Computed values

Q: What does r²SCAN give for perovskite gadolinium chromite?
A: The formation energy is -3.15 eV/atom.

Task: estimate the phonons at Γ and the response to a field (r2SCAN+rVV10) result for Bi2 O1 Se2 (P4/nmm) (temperature: 900, bands: hse06, carriers: holes, doping: 19).
Answer: polar phonon's effective energy 21 meV

Q: What does r²SCAN give for As1 Cu1 Te1 (Pnma)?
A: The bulk modulus is 60 GPa.

Task: estimate the r2SCAN+rVV10 result for a K1 Sb2 Se4(110) slab (P-1).
Answer: surface energy 0.31 J/m2